{"compound": "CsCaDySe3", "space_group": "P21/c", "method": "r²SCAN", "ρ [g/cm3]": 5.18}